DFT results

Crystal & Space group & System & Method & Remark & Result \\
\hline
inverse spinel TiCo₂O₄ & Imma, no. 74 & - & BLYP & not the ground state & computed gap between the highest occupied and lowest unoccupied levels 0.000 eV \\
rhombohedral Bi₄Rh₂Mg & R3̄m, no. 166 & (101̄1) slab, 7.7 Å film & r²SCAN & - & DOS near EF (about ±0.2 eV) 0.648 states/eV per atom \\
orthorhombic ZnSrO₂ & Pnma, no. 62 & (010) slab, 5.0 Å film & HSE06 & - & specific surface energy 1.46 J/m2 \\
orthorhombic RhSr₂BaO₅ & Immm, no. 71 & (100) slab, 7.6 Å film & r²SCAN & - & largest single-site spin moment (m_max) 0.651 μ_B \\
In3Ga2P4Sb & Cm & (010) surface, 8.2 Å film & HSE06 & - & computed smallest valence-to-conduction band gap at the same k-point 1.844 eV \\
Mg5Pt6Ni & Immm & neutral B interstitial, 36-atom cell & r²SCAN & - & maximum host-atom displacement Δr_max 0.345 Å \\
Sr2Zn2GeSn & P-6m2 & (11-20) surface, 8.9 Å film & r²SCAN & - & specific surface energy 0.87 J/m2 \\
Cd4Al3GaBi4Te4 & R3m & - & PBEsol & - & mixing enthalpy with respect to R3m CdGaBiTe and R3m CdAlBiTe 0.675 meV/atom \\
BiAs3S6 & P21/m & - & HSE12 & - & computed energy gap 1.62 eV \\
rock-salt NbC & Fm3̄m, no. 225 & yttrium replacing niobium (YNb), 1 in 27 & r²SCAN & - & DOS near EF (about ±0.4 eV) 0.353 states/eV per atom \\
Zr2ZnN & R-3m & - & PBEsol & - & elastic Debye temperature θD 388.5 K \\
tetragonal In₂Ir & I4/mcm, no. 140 & - & PBEsol & - & a-axis length 6.423 Å; unit-cell parameter c 5.711 Å; crystallographic density Dx 11.89 g/cm³; mean NN distance 2.774 Å; min. internuclear distance 2.774 Å \\